At the r²SCAN level, TiTaZn4 [F-43m, No. 216] shows a Ta quadrupolar coupling magnitude of 515 MHz, a frequency of the uppermost Ta NQR line of 110 MHz, a zz component of the Zn electric-field-gradient tensor in its principal axis system of 4.08 ×10²¹ V/m², an EFG asymmetry parameter η at the Zn site of 0.00, a Zn quadrupolar coupling magnitude of 12.0 MHz and a frequency of the uppermost Zn NQR line of 3.61 MHz.

According to r2SCAN+rVV10, Tl2CeBr2Cl4 [C2/m, No. 12] has a Br quadrupolar coupling magnitude of 28.7 MHz, a frequency of the uppermost Br NQR line of 14.4 MHz, a zz component of the Cl electric-field-gradient tensor in its principal axis system of 1.35 ×10²¹ V/m², an EFG asymmetry parameter η at the Cl site of 0.52, a Cl quadrupolar coupling magnitude of 2.66 MHz and a frequency of the uppermost Cl NQR line of 1.39 MHz.

At the r2SCAN+rVV10 level, Rb4BeSb2 [R-3m] shows a Sb quadrupolar coupling magnitude of 39.1 MHz and a frequency of the uppermost Sb NQR line of 11.7 MHz.

According to r²SCAN, Sr2NiRh4As3 [P-4m2, No. 115] has a Ni quadrupolar coupling magnitude of 9.84 MHz and a frequency of the uppermost Ni NQR line of 4.92 MHz.

At the r2SCAN+U level, BaCr(PO4)2 [P-3, No. 147] shows a Cr quadrupolar coupling magnitude of 29.9 MHz, a frequency of the uppermost Cr NQR line of 15.0 MHz, a zz component of the P electric-field-gradient tensor in its principal axis system of -2.16 ×10²¹ V/m² and an EFG asymmetry parameter η at the P site of 0.00.

At the r²SCAN level, Nb6VAl [Cmmm, No. 65] shows an Al quadrupolar coupling magnitude of 3.56 MHz and a frequency of the uppermost Al NQR line of 1.07 MHz.

According to r²SCAN, Mg2Pd8Sb [C2/m, No. 12] has a Sb quadrupolar coupling magnitude of 117 MHz and a frequency of the uppermost Sb NQR line of 34.5 MHz.

According to r²SCAN, scheelite-type dysprosium orthovanadate has an O quadrupolar coupling magnitude of 1.91 MHz and a frequency of the uppermost O NQR line of 0.544 MHz.

At the r2SCAN+rVV10 level, MgGaAlTe4 [I-4, No. 82] shows a Ga quadrupolar coupling magnitude of 1.86 MHz, a frequency of the uppermost Ga NQR line of 0.928 MHz, a zz component of the Al electric-field-gradient tensor in its principal axis system of 0.43 ×10²¹ V/m², an EFG asymmetry parameter η at the Al site of 0.00, an Al quadrupolar coupling magnitude of 1.52 MHz and a frequency of the uppermost Al NQR line of 0.456 MHz.

According to r2SCAN+rVV10, AcAgCl4 [C2/m] has a Cl quadrupolar coupling magnitude of 7.06 MHz and a frequency of the uppermost Cl NQR line of 3.67 MHz.

According to r2SCAN+rVV10, C18H16ClNO [P2_1, No. 4] has a N quadrupolar coupling magnitude of 6.73 MHz, a frequency of the uppermost N NQR line of 6.18 MHz, a zz component of the Cl electric-field-gradient tensor in its principal axis system of 34.9 ×10²¹ V/m², an EFG asymmetry parameter η at the Cl site of 0.09, a Cl quadrupolar coupling magnitude of 69.0 MHz and a frequency of the uppermost Cl NQR line of 34.6 MHz.

According to r2SCAN+U, sodium nickel trifluoride [Cmcm, No. 63] has a Ni quadrupolar coupling magnitude of 6.45 MHz and a frequency of the uppermost Ni NQR line of 3.28 MHz.